Computed values

[RPBE on r2SCAN geometries] Ni₃Si (No. 221), K_{Si} defect (remark: not checked against measurements): K impurity formation energy, referenced to bulk K and bulk Si = 6.65 eV
[rev-vdW-DF2 on r2SCAN+rVV10 geometries] TiSi₂O₆ with an amorphous structure, one H2O molecule, lowest-energy site in one cell, centered 2.28 Å from the nearest atom of the pristine glass, shortest contact H–O 1.63 Å (remark: not checked against measurements; a learned potential made the glass; bonds of the glass change): solution energy (relative to the free gas, negative if bound) = -1.25 eV
[RPBE on r2SCAN geometries] Ti₂CN (No. 141), Na_{Ti} defect, ordered alloy (remark: not checked against measurements): Na impurity formation energy, referenced to bulk Na and bulk Ti = 4.83 eV
[PBEsol on r2SCAN geometries] NiSi₂ (No. 225), W_{Ni} defect (remark: not checked against measurements): W impurity formation energy, referenced to bulk W and bulk Ni = 2.20 eV
[r²SCAN] WSi₂ (No. 139), N bound to the Si vacancy, N with 1 Si and 4 W neighbors, incl. Si vacancy formation, μ_N from NH₃ with H₂ as product, μ_Si from pure Si (remark: not checked against measurements; vacancy energies converge slowly with the cell's size in this crystal): dissolution energy neglecting zero-point vibrations = 4.33 eV, ZPE-corrected solution energy = 3.90 eV
[r²SCAN] NbN (No. 187), Ca_{Nb} defect, element-rich limits at μi = μi(pure element) or where a vacancy formation energy reaches zero, other compounds neglected (remark: not checked against measurements; a structure wasn't relaxed in its final electronic state): defect formation energy of dissolved Ca, Nb-rich chemical potentials, bulk Ca reference = 2.57 eV, defect formation energy of dissolved Ca, N-rich chemical potentials, bulk Ca reference = -0.09 eV
[r2SCAN+rVV10 on r2SCAN geometries] an extra Co atom in amorphous Hf2Si2O5N2, charge 0, mean over cells' lowest sites (remark: not checked against measurements; a learned potential made the glass): solution energy with bulk cobalt as the reference state = 1.75 eV, formation energy with μ_Co set to the energy of an isolated Co atom = -3.14 eV
[PBEsol on r2SCAN geometries] IrO₂ (No. 136), Hf_{Ir} defect (remark: not checked against measurements): Hf impurity formation energy, referenced to bulk Hf and bulk Ir = -6.85 eV
[RPBE on r2SCAN geometries] excess Re atom in non-crystalline Ta₃₉Al₁₄N₄₇, geometry-optimized from the largest cavities, site average (remark: not checked against measurements; a learned potential made the glass): solution energy with bulk rhenium as the reference state = 2.30 eV
[r²SCAN] Mo₃Al (No. 223), Be_{Mo} defect (remark: not checked against measurements): Be impurity formation energy, referenced to bulk Be and bulk Mo = 1.73 eV
[r²SCAN] Pd (No. 225), one iodine atom captured by a single vacancy, vacancy creation plus I insertion from an I2 gas reservoir, I–Pd coordination number 12 (remark: not checked against measurements; run without spin, though r2SCAN would give the crystal moments): dissolution energy neglecting zero-point vibrations = 0.56 eV, ZPE-corrected solution energy = 0.57 eV
[r2SCAN+rVV10 on rescaled r2SCAN geometries] TiSi₂ (No. 63), P bound to the Ti vacancy, P coordination: 8 Si, incl. E_f(V_Ti) vs. elemental Ti, P source: P2 gas (remark: not checked against measurements): dissolution energy neglecting zero-point vibrations = 3.47 eV, solution energy including r2SCAN zero-point energy = 3.49 eV